{"compound": "HfZr2TaS8", "system": "sheet", "method": "PBEsol", "lattice constant a [Å]": 6.126, "lattice constant b [Å]": 7.071, "height between the outermost atoms [Å]": 2.997}
{"compound": "Mg3P2", "space_group": "P-3m1", "system": "(11-20) surface, 8.3 Å film", "method": "PBE", "electron affinity [eV]": 3.4}
{"compound": "trigonal Ti2VCN2", "space_group": "P-3m1", "system": "(10-10) slab, film thickness 7.8 Å", "method": "PBE", "remark": "doubtful", "mean distance to the nearest neighbour [Å]": 1.969, "distance between the film's outermost nuclei [Å]": 6.636, "shortest distance between two atoms [Å]": 1.824}
{"compound": "trigonal BeCdSeTe", "space_group": "P3m1", "method": "MS2", "calculated widest gap near the Fermi level [eV]": 1.624, "calculated gap between filled and empty levels [eV]": 1.624}
{"compound": "monoclinic Li2Mn3NbO8", "space_group": "C2/m", "system": "neutral Li-site vacancy, 28-atom supercell", "method": "PBE", "mean outward shift of the defect site's first shell of neighbours [Å]": 0.051, "largest shift of a host atom [Å]": 0.291}
{"compound": "cubic MgAg2Cd", "space_group": "Fm-3m", "system": "(110) slab, film thickness 9.3 Å", "method": "MACE-MPA-0 (machine-learned potential)", "surface energy [J/m²]": 0.7}
{"compound": "orthorhombic Ga2AlP3", "space_group": "Imm2", "system": "(010) slab, film thickness 11.7 Å", "method": "PET-OMat-S (machine-learned potential)", "surface energy [J/m²]": 0.7}
{"compound": "tetragonal HfZr2TiO8", "space_group": "P-42m", "system": "neutral O-site vacancy (4-fold site), 24-atom supercell, referenced to the pure elements", "method": "SevenNet-l3i5 (machine-learned potential)", "formation energy [eV]": 5.8}
{"compound": "Cd4As2S", "space_group": "P3m1", "system": "(11-20) surface, 11.1 Å film", "method": "PBEsol", "ionization potential [eV]": 5.0}
{"compound": "CdO", "system": "(110) film, about 9 Å thick, with Ni for the outermost Cd", "method": "PBEsol", "calculated band gap [eV]": 0.0}
{"compound": "monoclinic In2AlPSb2", "space_group": "Cm", "system": "(010) slab, film thickness 4.4 Å", "method": "HSE06", "electron affinity [eV]": 3.4}
{"compound": "SnSi2Ge3", "space_group": "Cm", "system": "neutral Ge vacancy (site 4 of 4), 36-atom cell", "method": "HSEsol", "remark": "doubtful", "net spin moment of the cell [μB]": 0.000}
{"compound": "tetragonal MgHfN2", "space_group": "I-42d", "system": "(110) slab, film thickness 3.4 Å", "method": "HSE06@PBE", "ionization potential [eV]": 4.8}
{"compound": "MgSiO3", "space_group": "C2/m", "system": "(100) surface, 5.2 Å film", "method": "PBEsol", "electron affinity [eV]": 3.5}
{"compound": "Mg6S4TeSe", "space_group": "P3", "method": "PBE+D3(BJ)", "remark": "doubtful: it includes the strain energy of another functional's geometry", "energy of mixing from Mg3S2Se and Mg3S2Te in the P31m structure [meV/atom]": -0.975}
{"compound": "tetragonal K2MnV2O7", "space_group": "P-42_1m", "system": "neutral K-site vacancy, 24-atom supercell, referenced to the pure elements", "method": "PBEsol", "formation energy [eV]": 3.0}
{"compound": "InScNP", "space_group": "R3m", "system": "neutral In vacancy, 28-atom cell", "method": "PBEsol", "mean outward shift of the defect site's first shell of neighbours [Å]": -0.405, "largest shift of a host atom [Å]": 1.769}
{"compound": "monoclinic NbMo5", "space_group": "P2/m", "system": "(100) slab, film thickness 8.3 Å", "method": "r2SCAN", "work function [eV]": 3.9}
{"compound": "trigonal Ge3Si3C2", "space_group": "P3m1", "system": "substitutional Sn impurity at the Ge site (next to 1 Ge and 3 Si), 1 out of 12", "method": "PBE", "substitution energy [eV]": 1.2}
{"compound": "rhombohedral ScGaIn2O6", "space_group": "R3", "method": "PBEsol", "remark": "doubtful: it includes the strain energy of another functional's geometry", "formation energy [eV per atom]": -2.1}
{"compound": "antifluorite Rb2Se", "system": "(110) slab, film thickness 5.7 Å", "method": "PBE", "ionization potential [eV]": 3.2}
{"compound": "Cd5S4Se", "space_group": "Imm2", "system": "(100) surface, 4.2 Å film", "method": "PBEsol+D3", "electron affinity [eV]": 3.8}
{"compound": "Fe3Pt2Ni3", "space_group": "P-4m2", "method": "PBE", "lattice constant a [Å]": 3.695, "lattice constant c [Å]": 7.396}
{"compound": "tetragonal Bi2O2S", "space_group": "I4/mmm", "method": "SCAN", "remark": "doubtful: it includes the strain energy of another functional's geometry", "formation energy [eV per atom]": -0.9}